Computed values

Task: estimate the r2SCAN meta-GGA result for A15 Ti3Sb.
Answer: ρ_calc 6.17 g/cm³, cohesive energy 4.59 eV per atom and N(E_F) 0.636 per eV per atom

Q: What does r2SCAN+rVV10 give for Mg2CdSe3 (Cc)?
A: The maximum acousto-optic figure of merit M_2 for longitudinal waves is 1.16 10⁻¹⁵ s³/kg, the maximum Brillouin figure of merit n⁷p²/(ρv) is 15.5 10⁻⁹ m² s/kg, the dn_avg/dP is -0.18 10⁻³ per GPa and the maximum stress-optic coefficient is 20.03 per TPa.

Q: What does r2SCAN meta-GGA give for SrSc2F8 (C2/m)?
A: The lattice thermal conductivity along the most conductive direction at room temperature (BTE, r2SCAN) is 3.89 W m⁻¹ K⁻¹.

Q: What does Boltzmann equation in the hybrid HSE06 give for CrTi2O5 (P-1, No. 2) (temperature: 600)?
A: The avg. phonon linewidth/frequency (600 K, BTE, HSE06) is 2.76 % and the ratio of coherences' conductivity κ_C to total lattice thermal conductivity at 600 K (Boltzmann equation, HSE06) is 13.12 %.